When a neutral V$_\text{Cu}$ center in AlGaCu$_{2}$Pd$_{2}$Zr$_{2}$ (P$\bar{4}$m2) (32-atom supercell) is calculated with DFT-HSE06, the average DOS within approximately ±0.4 eV of the Fermi level is 0.351 states/eV per atom.
We ran SCAN on a neutral Ge$_\text{Ga}$ center in GaCa$_{5}$Ge$_{2}$ (I4/mcm) (32-atom supercell) (remark: doubtful: the average over energy may be far from the value at the Fermi level itself, and can even change the other way) and found that its average DOS within approximately ±0.4 eV of the Fermi level is 0.542 states/eV per atom.
When Al$_{4}$AgAu$_{3}$La$_{2}$ (P$\bar{4}$m2) is calculated with DFT-r2SCAN, the average DOS within approximately ±0.4 eV of the Fermi level is 0.500 states/eV per atom.
When bcc gold is calculated with r²SCAN+rVV10, the average DOS within approximately ±0.4 eV of the Fermi level is 0.263 states/eV per atom.